{"compound": "otherwise bare β2(2×4)-reconstructed GaAs(001) surface", "system": "reaction SH* → S* + H* (decomposition of an adsorbed fragment; the group's H moves to a surface As atom that is three or more bonds from its site, and its S atom bonds to a surface Ga atom that is two bonds from its site) at a threefold atom at the trench's edge and the dimer atom that it bears (Ga-SH and As-H), surface supercell of 2.55 nm²", "method": "r2SCAN+rVV10", "H-As distance at the transition state (a bond that the reaction forms) [Å]": 1.65, "S-Ga distance at the transition state (a bond that the reaction forms) [Å]": 2.44, "S-H distance at the transition state (a bond that the reaction breaks) [Å]": 1.94, "lower bound on the transition state's imaginary frequency [cm-1]": 434}